DFT results

When a neutral missing W atom in ordered Ta0.5Nb0.5WS4 [P-6m2, hexagonal] (48-atom host supercell) is calculated with HSE06+D3(BJ), the density of states within about 0.4 eV of the Fermi level is 0.388 states/eV per atom.

We ran LDA on Na incorporated on the Ga sublattice in chalcopyrite copper gallium disulfide [I-42d, tetragonal] (sublattice concentration 1/8) and found that its theoretical widest gap near the Fermi level is 0.884 eV and its theoretical gap between filled and empty levels is 0.000 eV. In the lab, undoped CuGaS2 (chalcopyrite, I-42d) shows a band gap of 2.5 eV.